DFT results

Compound & System & Method & Length of the shortest bond between central W and ligand Cl [Å] & Longest center-to-ligand W–Cl distance [Å] & W–O distance [Å] & Minimum Cl-W-Cl angle [deg] & Largest chlorine–tungsten–chlorine bond angle [deg] & min ∠Cl-W-O [deg] \\
\hline
gaseous WCl5(thf) & name: pentachloro(tetrahydrofuran)tungsten & ωB97X-D3(BJ) & 2.252 & 2.316 & 2.153 & 89 & 176 & 84 \\